Computed values

formula  space group  case  functional  remark  result
CH2NH2(ads) → CH2(ads) + NH2(ads) on mixed-terminated (Al/Sc) Al3Sc(111)  -  -  r2SCAN+rVV10//rev-vdW-DF2  not checked against measurements  reaction energy with each species adsorbed separately -1.22 eV
clean NiAl(110)  -  Al atom (bonded to C and 2 Cl, and to Ni of the surface) of intact adsorbed AlMeCl2, adsorbed at an areal density of 1.08/nm²  PBEsol ΔSCF on r2SCAN+rVV10 geometries  not checked against measurements  core-level Al 2p3/2 binding-energy shift (relative to Al bonded to C and 2 Cl in gaseous AlMeCl2, after adding the adsorbate-free surface's work function) -3.32 eV
gas-phase negative ion formation via e⁻ + SnF2Br2 → SnFBr2⁻ + F  -  -  CCSD(T)//ωB97X-D3(BJ)  not checked against measurements  thermochemical onset at 0 K 0.58 eV
β-silicon nitride  P6_3/m, no. 176  Pt substituting for Si, charge -1, spin 1/2, about C1 symmetry, nucleus: Si with 4 N at 1.66 to 1.75 Å, 3.18 Å from the atom with the most spin, mean of 2 alike  DD-PBE0 on HSE06 geometries  the isotropic part lacks core polarization  ²⁹Si isotropic hyperfine coupling constant 9.85 MHz; silicon-29 dipolar hyperfine coupling constant (A∥ − A_iso)/2 -1.13 MHz
substitutional Br on one Al site 5.8 Å below the Al-terminated RuAl(100) surface  -  -  RPBE on rescaled rev-vdW-DF2 geometries  the same calculation in rev-vdW-DF2 missed its lab check on pure metals  Br_Al defect formation energy with chemical potentials fixed by gas-phase HBr minus ½ H2 for Br and the elemental solid for Al 5.06 eV
gas-phase dissociative ionization e⁻ + AuMe(NH3) → Au(NH3)⁺ + CH3 + 2 e⁻  -  -  PBE0-D3(BJ)//ωB97X-D3(BJ)  not checked against measurements  thermochemical onset at 0 K 10.08 eV
the reaction Ti(N(CH3)2)2Cl2* + AlH(CH3)2* → Ti(N(CH3)2)2Cl* + AlH(CH3)2Cl* on Al-terminated Al3Ti(110)  -  -  r2SCAN+rVV10//rev-vdW-DF2  this method puts whole depositions too far uphill  reaction energy with each species adsorbed separately 0.04 eV
reactant complex of the gas-phase reaction Al(CH3CH(CH3)O)(CH3)2 + Si(NH2)(OSiH3)3 → Al(NHSi(OSiH3)3)(CH3)2 + CH3CH(CH3)OH  -  singlet; second reactant: a molecular model of an amino group on oxide; surface modeled: silicon oxynitride  ωB97M-V//ωB97X-D3(BJ)  not checked against measurements  ΔH(298 K) relative to separated reactants -113.3 kJ/mol
amorphous SrTiO3  -  reaction Ti-O + H2O → Ti-OH + H-O of one molecule with one Ti-O bond, lowest found in a search over such bonds  PBE0-D3(BJ) on r2SCAN+rVV10 geometries  barely checked against measurements; a learned potential made the glass; probably about 0.2 eV too low, to judge by coupled cluster on molecules; the search is unsure in glasses with a metal; the molecule may have easier ways to react; the attacked bond doesn't fully break; a higher saddle may lie on the way  transition-state energy relative to the gas-phase molecule and pristine glass -0.64 eV
bare α-Al2O3(0001)  -  C atom (bonded to 3 C and Ru; one of 2 alike) of intact adsorbed Ru(EtCp)2, coverage 0.73 per nm²  PBEsol ΔSCF on r2SCAN+rVV10 geometries  not checked against measurements  core-level C 1s binding-energy shift (relative to C bonded to 3 C and Ru in gaseous Ru(EtCp)2) 0.36 eV
V_O in amorphous In-Ga-Zn-O (In:Ga:Zn = 3:2:1 at. ratio)  -  N = 174 atoms, sample 3  DFT-r2SCAN  a learned potential made the glass; not checked against measurements  E_mean over all locally relaxed O sites − E_min (lowest found), charge state +2 1.37 eV; std. dev. of the energy over all O sites, charge +2, locally relaxed structures 0.77 eV
211 MAX phase Ta2AlC  -  -  LAK  not checked against measurements  areal ballistic conductance for transport normal to the (0001) plane 0.232 ×10¹⁵ S/m²; areal ballistic conductance for transport normal to the (10-10) plane 0.624 ×10¹⁵ S/m²; areal ballistic conductance for transport normal to the (11-20) plane 0.643 ×10¹⁵ S/m²; areal ballistic conductance for transport normal to the (10-11) plane 0.616 ×10¹⁵ S/m²; average Sharvin conductance per unit area over all plane orientations 0.530 ×10¹⁵ S/m²